Calculated properties

| Formula | Space group | Functional | ΔEf [eV/atom] |
|---|---|---|---|
| Lu2MoO4(SeO3)2 | P-1 | r2SCAN meta-GGA | -2.3 |